Calculated properties

crystal  space group  system  functional  remark  result
ordered In$_{0.2}$Ga$_{0.8}$P$_{0.4}$As$_{0.6}$  R3m  +2.4% equibiaxial strain in (0001), other strain components zero  MACE-MPA-0 (machine-learned potential)  -  total energy per atom referenced to zero strain 12.90 meV atom⁻¹; mean in-plane normal stress in the tension-positive convention 3.415 GPa
ordered Cd$_{0.4}$Zn$_{0.6}$S$_{0.6}$Se$_{0.4}$  Imm2  (010) in-plane biaxial strain of +3%  PBEsol  -  total energy per atom referenced to zero strain 14.08 meV atom⁻¹; mean in-plane normal stress in the tension-positive convention 3.289 GPa
ordered FrBa$_{0.5}$Sr$_{0.5}$F$_3$  Fm$\bar{3}$m  (111) in-plane biaxial strain of -2%  r2SCAN+D3(BJ)  doubtful: the cell may not be fully relaxed  total energy per atom referenced to zero strain 2.630 meV atom⁻¹; mean in-plane normal stress in the tension-positive convention -0.901 GPa
InAl2PAs2  I-4m2  -3% uniaxial strain along [110]  TM  -  total energy per atom referenced to zero strain 4.166 meV atom⁻¹; σ (uniaxial, tension positive) -1.792 GPa
ordered Sn$_{0.125}$Ge$_{0.125}$Si$_{0.75}$  Pmm2  sheared by +4.5% between the [010] and [001] axes  PBEsol  -  total energy per atom referenced to zero strain 8.581 meV atom⁻¹; shear stress τ 2.791 GPa
GaBP$_2$  R3m  +3% equibiaxial strain in (0001), other strain components zero  PET-OMAD-S+D3(BJ) (machine-learned potential)  -  total energy per atom referenced to zero strain 21.02 meV atom⁻¹; mean in-plane normal stress in the tension-positive convention 6.888 GPa
InGa2AlAs4  Amm2  -2% uniaxial strain along [100]  PBEsol  -  total energy per atom referenced to zero strain 3.035 meV atom⁻¹; σ (uniaxial, tension positive) -2.045 GPa
CsY$_2$TlSe$_4$ (cesium yttrium thallium selenide)  P$\bar{6}$m2  +1% uniaxial strain parallel to [0001]  PET-MAD-S 1.6 (machine-learned potential)  -  total energy per atom referenced to zero strain 0.570 meV atom⁻¹; σ (uniaxial, tension positive) 0.591 GPa
TiAl3-type Pd$_3$In  I4/mmm  (110) in-plane biaxial strain of -1%  PET-OMAD-S (machine-learned potential)  -  total energy per atom referenced to zero strain 2.012 meV atom⁻¹; mean in-plane normal stress in the tension-positive convention -2.012 GPa
ordered In$_{0.25}$Ga$_{0.5}$Al$_{0.25}$Sb  Amm2  (100) in-plane biaxial strain of -3%  LDA  -  total energy per atom referenced to zero strain 18.20 meV atom⁻¹; mean in-plane normal stress in the tension-positive convention -3.348 GPa
β-HfMo$_2$O$_8$  -  -1.5% uniaxial strain parallel to [100]  PET-OMat-S (machine-learned potential)  -  total energy per atom referenced to zero strain 0.673 meV atom⁻¹; σ (uniaxial, tension positive) -1.067 GPa
Si2CGe  P3m1  +2.4% biaxial strain in the (0001) plane  PET-OMat-S (machine-learned potential)  -  total energy per atom referenced to zero strain 8.319 meV atom⁻¹; mean in-plane normal stress in the tension-positive convention 3.511 GPa
Hf$_2$PtSe$_3$STe$_2$  Cm  (001) in-plane biaxial strain of +1%  SevenNet-l3i5+D3(BJ) (machine-learned potential)  -  total energy per atom referenced to zero strain 1.300 meV atom⁻¹; mean in-plane normal stress in the tension-positive convention 0.843 GPa
RbTlCuAuI4  C2  +1% uniaxial strain along [100], other dimensions held  r2SCAN  -  total energy per atom referenced to zero strain 0.279 meV atom⁻¹; σ (uniaxial, tension positive) 0.222 GPa
YRu$_2$GeSi  I4mm  (001) in-plane biaxial strain of +3%  r2SCAN+SOC  -  total energy per atom referenced to zero strain 27.68 meV atom⁻¹; mean in-plane normal stress in the tension-positive convention 8.464 GPa
KLa$_2$NbO$_6$ (potassium lanthanum niobium oxide)  C2/m  (001) in-plane biaxial strain of -2%  r2SCAN  -  total energy per atom referenced to zero strain 8.334 meV atom⁻¹; mean in-plane normal stress in the tension-positive convention -4.344 GPa